Calculated properties

| crystal | symmetry | system | functional | remark | isotropic ¹⁷⁷Hf hyperfine coupling a [MHz] | axial ¹⁷⁷Hf hyperfine coupling b (A∥ = a + 2b) [MHz] |
|---|---|---|---|---|---|---|
| HfZrO4 | Pc | vacancy of O, polar orthorhombic phase, Hf and Zr in alternate (001) planes, charge +1, spin 1/2, on the O site with 1 Hf and 2 Zr at a mean 2.11 Å, about C1 symmetry, nucleus: Hf with 6 O at 2.03 to 2.18 Å, 3.92 Å from the atom with the most spin | HSE06 hybrid DFT | the isotropic part lacks core polarization | 86.0 | 7.48 |
| monoclinic HfO2 | - | oxygen self-interstitial (O_i), charge +1, spin 1/2, about C1 symmetry, nucleus: Hf with 8 O at 2.04 to 2.77 Å, 2.77 Å from the atom with the most spin | DD-PBE0 on HSE06 geometries | the isotropic part lacks core polarization | 4.70 | 1.76 |
| hafnon (HfSiO4) | - | vacancy–nitrogen defect pair (V_O–N_O), charge +2, spin 1/2, about Cs symmetry, nucleus: Hf with 6 O at 2.00 to 2.21 Å and 1 N at 2.26 Å, 2.26 Å from the atom with the most spin | r²SCAN on HSE06 geometries | the isotropic part lacks core polarization | -20.5 | -1.02 |
| alpha-quartz SiO2 | P3_221 | hydrogen–hafnium defect pair (H_i–Hf_Si), charge 0, spin 1/2, about C1 symmetry, nucleus: Hf with 4 O at 1.91 to 1.93 Å and 1 H at 2.34 Å, part of the defect, 2.34 Å from the atom with the most spin | HSE06 hybrid DFT | this charge is never the stable one; the isotropic part lacks core polarization | -0.90 | 4.21 |